Within HSE06-D3(BJ)//r²SCAN+rVV10 with a ωB97M-V cluster correction, the reaction O-Si(SiCl3)Cl2* + H2 → O-SiH(SiCl3)Cl* + HCl (co-reactant's ligand exchange; following O-H* + Si2Cl6 → O-Si(SiCl3)Cl2* + HCl; the grafted Si is bonded to one O of the surface; SiCl3 = trichlorosilyl) on α-cristobalite SiO2(101) with a single-silanol surface concentration of 4.9 × 10¹⁴ cm⁻² (1.63 nm² cell) (remark: not checked against measurements) is found to have an energy change on reactant adsorption (adsorbed minus separated) of -0.08 eV, an E_rxn (non-interacting reactants to non-interacting products) of 0.94 eV, a pre-desorption reaction energy E_rxn (vs. separated reactants) of 0.70 eV and a ΔE_des (gaseous product) of 0.24 eV.

The etch step (*Ge)GeF3 + HF(g) → *GeH + GeF4(g) (HF breaking the last Ge-Ge back bond; once the site has reacted with 2 F2) on F-covered Ge(110) with one adatom bound to each topmost Ge (1.36 nm² cell) was studied in HSE06-D3(BJ)//r²SCAN+rVV10 with a ωB97M-V cluster correction (remark: not checked against measurements), where its energy change on adsorption of the intact reactant (negative if bound) equals -0.22 eV.

The etch step (*N)2(*NH)SiF + HCl(g) → (*N)2SiClF···*NH2 (HCl adding across the Si-N back bond (to *NH)) on β-Si3N4(0001) surface with 6.0 NH2 and 6.0 NH groups per nm² (1.50 nm² cell) was studied in HSE06-D3(BJ)//r²SCAN+rVV10 (remark: not checked against measurements; a proton is already shared or passed in the adsorbed state), where its energy of adsorption before the reaction step (negative if bound) equals -1.13 eV.

Within RPBE//r²SCAN+rVV10, the reaction N-H* + SiH2(NEt2)2 → N-SiH2(NEt2)* + HNEt2 (first ligand exchange) on Si(100)-(2×1), with one NH2 and one H on each dimer, and every NH2 on the same side of the row (1.18 nm² cell) (remark: not checked against measurements) is found to have an energy change on reactant adsorption (adsorbed minus separated) of 0.37 eV, an E_rxn (non-interacting reactants to non-interacting products) of 0.64 eV and a reaction energy from separated reactants to separated products at the most favorable site found of 0.13 eV.